First-principles data

Formula	Space group	Case	Functional	Remark	Result
tetragonal KBiHf2O6	P4/mmm, tetragonal	-	DFT-PBEsol	doubtful	hole mass (harmonic mean over directions) 1.683 m_e
tetragonal ZnCu2	I4/mmm, tetragonal	-	DFT-PBE	-	formation energy -0.1 eV/atom
CdHgI4	P-4m2	-	vdW-DF	-	hole mass (harmonic mean over directions) 0.897 m_e; shear modulus (Hill average) 3.71 GPa; Young's modulus (Hill average) 9.97 GPa; elastic constant C11 25.13 GPa; elastic constant C12 2.48 GPa
rhombohedral CdCl2	R-3m, rhombohedral	+1% isotropic strain within the (0001) plane	PBE+D3(BJ)	without LO-TO splitting	highest zone-center phonon 222 cm-1